Calculated properties

| compound | functional | remark | d(C–Si) at the transition state for the bond being cleaved [Å] | absolute value of the transition-state imaginary frequency, frozen slab [cm-1] | Bader charge on the adsorbate in the transition state (net) [e] | ΔZPE‡ (forward) [eV] |
|---|---|---|---|---|---|---|
| SiH3CH2CHCH2* decomposition to CH2CHCH2* + SiH3* on an Si-terminated MnP-type RhSi(011) slab with axes labelled so that b < a < c | rev-vdW-DF2 | it probably has a faster way to split | 2.25 | 401 | -0.42 | -0.06 |